First-principles data

the La-Sc compound La5Sc4 (I4/mmm) was studied in r2SCAN, where its d(log moment)/d(log volume) equals 2.43 and its inverse volume compressibility equals 32.1 GPa. Co8Sn (I4/mmm) was studied in r2SCAN, where its d(log moment)/d(log volume) equals 0.42 and its inverse volume compressibility equals 181 GPa. the V-Pd compound V4Pd5 (I4/mmm) was studied in r2SCAN, where its d(log moment)/d(log volume) equals 2.72 and its inverse volume compressibility equals 165 GPa. Within r2SCAN, V12PtGa3 (Pmmm) is found to have a d(log moment)/d(log volume) of 5.95 and an inverse volume compressibility of 163 GPa. Within r2SCAN, barium platinum oxide (Ba3PtO6) (C2/m) is found to have a d(log moment)/d(log volume) of 0.04 and an inverse volume compressibility of 94.2 GPa. the Y-Ti-Au compound YTiAu6 (Pmm2) was studied in r2SCAN, where its d(log moment)/d(log volume) equals 4.78 and its inverse volume compressibility equals 129 GPa. BaPd2F11 (I4/mcm) was studied in r2SCAN, where its d(log moment)/d(log volume) equals 0.00 and its inverse volume compressibility equals 39.3 GPa. Within r2SCAN, rhodium tin ruthenium oxide (RhSnRuO6) (P4_2nm) is found to have a d(log moment)/d(log volume) of 1.51 and an inverse volume compressibility of 237 GPa.